formula; system; theory; remark; result
(0001)-oriented wurtzite Al0.67Sc0.33N between shorted (110)-oriented molybdenum electrodes; 8 cation planes thick, ordered alloy with zigzag chains of the rarer cation, bcc Mo strained to fit the film, abrupt single-domain model, with 1 N removed and 1 O added for each outermost cation at its top interface, polarized toward the top interface, planes counted from the interface that the polarization points away from; r²SCAN+rVV10; not checked against measurements; "cation–anion polar displacement along the film normal in cation plane 1 0.53 Å; cation–anion polar displacement along the film normal in cation plane 2 0.49 Å; cation–anion polar displacement along the film normal in cation plane 3 0.50 Å; cation–anion polar displacement along the film normal in cation plane 4 0.50 Å; cation–anion polar displacement along the film normal in cation plane 5 0.50 Å; cation–anion polar displacement along the film normal in cation plane 6 0.49 Å"
FE Hf0.5Zr0.5O2(111) (Pca2_1) between (111)-oriented platinum plates with no voltage across them; 6 cation planes thick, ordered alloy, fcc Pt strained to fit the film, abrupt single-domain model, polarization counted from cubic fluorite, with Si in place of all the outermost cations at its top interface, polarized toward the top interface, planes counted from the interface that the polarization points away from; r²SCAN+rVV10; "not checked against measurements; an electrode reconstructed"; "cation–anion polar displacement along the film normal in cation plane 1 0.10 Å; cation–anion polar displacement along the film normal in cation plane 2 0.15 Å; cation–anion polar displacement along the film normal in cation plane 3 0.14 Å; cation–anion polar displacement along the film normal in cation plane 4 0.15 Å; cation–anion polar displacement along the film normal in cation plane 5 0.16 Å; cation–anion polar displacement along the film normal in cation plane 6 0.18 Å"
short-circuited MoSi2(110)/wurtzite Al0.86Sc0.14N(0001)/MoSi2(110) capacitor; 8 cation planes thick, ordered alloy with zigzag chains of the rarer cation, tetragonal MoSi2 strained to fit the film, abrupt single-domain model, planes counted from the interface that the polarization points away from; r²SCAN+rVV10; "not checked against measurements; the electrode is strained by up to 7.5%; an electrode reconstructed"; "cation–anion polar displacement along the film normal in cation plane 1 0.53 Å; cation–anion polar displacement along the film normal in cation plane 2 0.56 Å; cation–anion polar displacement along the film normal in cation plane 3 0.57 Å; cation–anion polar displacement along the film normal in cation plane 4 0.57 Å; cation–anion polar displacement along the film normal in cation plane 5 0.56 Å; cation–anion polar displacement along the film normal in cation plane 6 0.56 Å"
a shorted capacitor of wurtzite Al0.67Sc0.33N (0001) between Al(111) electrodes; 8 cation planes thick, ordered alloy with zigzag chains of the rarer cation, fcc Al strained to fit the film, abrupt single-domain model, polarized from bottom to top, with one N vacancy in the layer of cation plane 6 from the bottom, one per 55 Å², neutral cell, planes counted from the interface that the polarization points away from; r²SCAN+rVV10; "not checked against measurements; an electrode reconstructed"; "cation–anion polar displacement along the film normal in cation plane 1 0.45 Å; cation–anion polar displacement along the film normal in cation plane 2 0.47 Å; cation–anion polar displacement along the film normal in cation plane 3 0.47 Å; cation–anion polar displacement along the film normal in cation plane 4 0.47 Å; cation–anion polar displacement along the film normal in cation plane 5 0.46 Å; cation–anion polar displacement along the film normal in cation plane 6 0.52 Å"
ferroelectric o-phase (Pca21) HfO2 (111) layer between two grounded Ru (0001) contacts; 6 cation planes thick, hcp Ru strained to fit the film, abrupt single-domain model, polarization counted from cubic fluorite, with 1 O removed for each outermost cation at its top interface, polarized toward the top interface, planes counted from the interface that the polarization points away from; r²SCAN+rVV10; not checked against measurements; "cation–anion polar displacement along the film normal in cation plane 1 0.12 Å; cation–anion polar displacement along the film normal in cation plane 2 0.15 Å; cation–anion polar displacement along the film normal in cation plane 3 0.15 Å; cation–anion polar displacement along the film normal in cation plane 4 0.15 Å; cation–anion polar displacement along the film normal in cation plane 5 0.13 Å"
slab of hexagonal wurtzite Al0.86B0.14N(0001) in contact on both sides with the N-terminated surface of short-circuited MoN(0001) electrodes; film 8 cation planes thick, ordered alloy with zigzag chains of the rarer cation, NiAs-type MoN electrodes strained to fit it, ideal sharp interfaces, uniformly polarized single domain, first plane at the interface the polarization points away from; r²SCAN+rVV10; "not checked against measurements; the electrode is strained by up to 6.4%; an electrode reconstructed"; "cation–anion polar displacement along the film normal in cation plane 1 0.40 Å; cation–anion polar displacement along the film normal in cation plane 2 0.51 Å; cation–anion polar displacement along the film normal in cation plane 3 0.53 Å; cation–anion polar displacement along the film normal in cation plane 4 0.53 Å; cation–anion polar displacement along the film normal in cation plane 5 0.53 Å; cation–anion polar displacement along the film normal in cation plane 6 0.54 Å"
(0001)-oriented wurtzite Al0.67Sc0.33N between shorted (111)-oriented platinum electrodes; 8 cation planes thick, ordered alloy with zigzag chains of the rarer cation, fcc Pt strained to fit the film, abrupt single-domain model, with Mo in place of the metal of the electrode's first plane at its top interface, polarized toward the top interface, planes counted from the interface that the polarization points away from; r²SCAN+rVV10; "not checked against measurements; an electrode reconstructed"; "cation–anion polar displacement along the film normal in cation plane 1 0.43 Å; cation–anion polar displacement along the film normal in cation plane 2 0.50 Å; cation–anion polar displacement along the film normal in cation plane 3 0.50 Å; cation–anion polar displacement along the film normal in cation plane 4 0.49 Å; cation–anion polar displacement along the film normal in cation plane 5 0.49 Å; cation–anion polar displacement along the film normal in cation plane 6 0.49 Å"
a shorted capacitor of wurtzite Al0.67Sc0.33N (0001) between Ti-ended TiN(111) electrodes; 8 cation planes thick, ordered alloy with zigzag chains of the rarer cation, rock-salt TiN strained to fit the film, abrupt single-domain model, with Ta in place of the metal of the electrode's first plane at its top interface, polarized toward the top interface, planes counted from the interface that the polarization points away from; r²SCAN+rVV10; "not checked against measurements; the electrode is strained by up to 5.6%"; "cation–anion polar displacement along the film normal in cation plane 1 0.63 Å; cation–anion polar displacement along the film normal in cation plane 2 0.52 Å; cation–anion polar displacement along the film normal in cation plane 3 0.53 Å; cation–anion polar displacement along the film normal in cation plane 4 0.53 Å; cation–anion polar displacement along the film normal in cation plane 5 0.53 Å; cation–anion polar displacement along the film normal in cation plane 6 0.53 Å"
MFM capacitor at 0 V (ferroelectric: tetragonal P4mm PbZr0.5Ti0.5O3 (001), both electrodes: Cr (001)); 17 cation planes thick, ending in (Zr,Ti)O2, ordered alloy, bcc Cr strained to fit the film, abrupt single-domain model, planes counted from the interface that the polarization points away from; r²SCAN+rVV10; not checked against measurements; "cation–anion polar displacement along the film normal in cation plane 1 0.35 Å; cation–anion polar displacement along the film normal in cation plane 2 0.43 Å; cation–anion polar displacement along the film normal in cation plane 3 0.33 Å; cation–anion polar displacement along the film normal in cation plane 4 0.45 Å; cation–anion polar displacement along the film normal in cation plane 5 0.34 Å; cation–anion polar displacement along the film normal in cation plane 6 0.45 Å"